Calculated properties

formula & space group & functional & remark & result \\
\hline
Ag$_2$PbGeO$_4$ & P$\bar{6}$m2, no. 187 & r²SCAN & - & directional harmonic mean hole mass ⟨1/m$_h$*⟩⁻¹ 1.176 m0 \\
Ag$_2$CuSn$_2$ & I4/mmm, no. 139 & HSE & without LO-TO splitting & top zone-centre optical mode 162 1/cm \\
MnCoPd2Cu8 & I4mm & r²SCAN & - & electronic density of states near the Fermi level (within about 0.4 eV) 0.401 states/eV per atom; spin polarization near the Fermi level -25.50 %; maximum site-projected spin moment 3.901 μB \\
W$_6$Ru$_7$ & R$\bar{3}$m, no. 166 & HSE & - & electronic density of states near the Fermi level (within about 0.4 eV) 0.774 states/eV per atom \\